{"compound": "Si-rich hydrogenated amorphous silicon nitride (a-SiN:H, 13 at.% H, Si₅₂N₅₆H₁₆ supercell)", "system": "reaction Si-N + HBr → Si-Br + H-N of one molecule with one Si-N bond, at one 1.78 Å bond picked for a low transition state, with the attacked Si bonded to 3 N and 1 Si, and the leaving N to 3 Si at angles of 103° and 113° to the bond, in the product", "method": "r2SCAN+rVV10", "remark": "the glass is a bond-switching model; the attacked bond doesn't fully break", "attacked-Si Bader charge [e]": 2.58, "Bader charge of the leaving nitrogen [e]": -2.04, "Bader charge of the bromine from the molecule [e]": -0.67, "partial charge (Bader) on the transferred H [e]": 0.46}
{"compound": "amorphous SiOₓ with x = 1.5 (modelled as Si44O66)", "system": "reaction Si-Si + HCl → Si-Cl + H-Si of one molecule with one Si-Si bond, at one 2.37 Å bond picked as typical, with the attacked Si bonded to 3 O and 1 Si, and the leaving Si to 2 O and 2 Si at angles of 99°, 109° and 117° to the bond, at the transition state", "method": "r2SCAN+rVV10", "remark": "the glass is a bond-switching model; other bonds change too", "attacked-Si Bader charge [e]": 2.88, "Bader charge of the leaving silicon [e]": 2.00, "Bader charge of the chlorine from the molecule [e]": -0.54, "partial charge (Bader) on the transferred H [e]": -0.47}
{"compound": "hydrogenated amorphous silicon carbide (a-SiC:H, 42 at.% H, Si₄₀C₄₄H₆₀ cell)", "system": "reaction Si-CH3 + CH3OH → Si-OCH3 + CH4 of one molecule with one Si-CH3 bond, at one 1.89 Å bond picked as typical, with the attacked Si bonded to 4 C, and the leaving C to 3 H and 1 Si at angles of 111°, 111° and 112° to the bond, in the product", "method": "r2SCAN+rVV10", "remark": "the glass is a bond-switching model", "attacked-Si Bader charge [e]": 2.85, "Bader charge of the oxygen from the molecule [e]": -1.40}
{"compound": "MgSiO₃ with an amorphous structure", "system": "reaction Si-O + HBr → Si-Br + H-O of one molecule with one Si-O bond, at one 1.64 Å bond picked for a low transition state, with the attacked Si bonded to 4 O, and the leaving O to 1 Si and 2 Mg at angles of 116° and 134° to the bond, before the molecule comes", "method": "r2SCAN+rVV10", "remark": "a learned potential made the glass", "attacked-Si Bader charge [e]": 3.23, "Bader charge of the leaving oxygen [e]": -1.64}
{"compound": "amorphous Hf2Si2O5N2", "system": "reaction Si-O + HCl → Si-Cl + H-O of one molecule with one Si-O bond, at one 1.67 Å bond picked as typical, with the attacked Si bonded to 2 O and 2 N, and the leaving O to 2 Si at an angle of 129° to the bond, before the molecule comes", "method": "r2SCAN+rVV10", "remark": "a learned potential made the glass", "attacked-Si Bader charge [e]": 3.15, "Bader charge of the leaving oxygen [e]": -1.65}
{"compound": "amorphous silicon oxycarbide with 9% C and no H (modelled as Si42C10O64)", "system": "reaction Si-C + HBr → Si-Br + H-C of one molecule with one Si-C bond, at one 1.89 Å bond picked as typical, with the attacked Si bonded to 2 O and 2 C, and the leaving C to 4 Si at angles of 82°, 112° and 120° to the bond, at the transition state", "method": "r2SCAN+rVV10", "remark": "the glass is a bond-switching model", "attacked-Si Bader charge [e]": 3.03, "Bader charge of the leaving carbon [e]": -2.36, "Bader charge of the bromine from the molecule [e]": -0.47, "partial charge (Bader) on the transferred H [e]": 0.10}
{"compound": "a-Si:H (10% H, H₁₂Si₁₀₈ cell)", "system": "reaction Si-H + HCl → Si-Cl + H2 of one molecule with one Si-H bond, at one 1.49 Å bond picked for a low transition state, with the attacked Si bonded to H at 1.49, Si at 2.34, Si at 2.36 and Si at 2.37 Å, and the leaving H to 1 Si, before the molecule comes", "method": "r2SCAN+rVV10", "remark": "a learned potential made the glass", "attacked-Si Bader charge [e]": 0.66, "Bader charge of the leaving hydrogen [e]": -0.63}
{"compound": "Si₄O₅N₂ with an amorphous structure", "system": "reaction Si-O + HBr → Si-Br + H-O of one molecule with one Si-O bond, at one 1.66 Å bond picked as typical, with the attacked Si bonded to 3 O and 1 N, and the leaving O to 2 Si at an angle of 93° to the bond, with the molecule beside it, before it reacts", "method": "r2SCAN+rVV10", "remark": "a learned potential made the glass", "attacked-Si Bader charge [e]": 3.21, "Bader charge of the leaving oxygen [e]": -1.62, "Bader charge of the bromine from the molecule [e]": -0.21, "partial charge (Bader) on the transferred H [e]": 0.22}
{"compound": "borosilicate glass with four B to 15 Si (modelled as Si30B8O72)", "system": "reaction Si-O + H2 → Si-H + H-O of one molecule with one Si-O bond, at one 1.63 Å bond picked for a low transition state and for a low product, with the attacked Si bonded to 4 O, and the leaving O to 1 B and 1 Si at an angle of 137° to the bond, before the molecule comes", "method": "r2SCAN+rVV10", "remark": "the glass is a bond-switching model", "attacked-Si Bader charge [e]": 3.27, "Bader charge of the leaving oxygen [e]": -1.62}
{"compound": "a-SiOₓ (x = 1.75, Si₄₀O₇₀ model)", "system": "reaction Si-Si + HBr → Si-Br + H-Si of one molecule with one Si-Si bond, at one 2.35 Å bond picked as typical, with the attacked Si bonded to 3 O and 1 Si, and the leaving Si to 3 O and 1 Si at angles of 106°, 109° and 117° to the bond, with the molecule beside it, before it reacts", "method": "r2SCAN+rVV10", "remark": "the glass is a bond-switching model", "attacked-Si Bader charge [e]": 2.50, "Bader charge of the leaving silicon [e]": 2.48, "Bader charge of the bromine from the molecule [e]": -0.15, "partial charge (Bader) on the transferred H [e]": 0.17}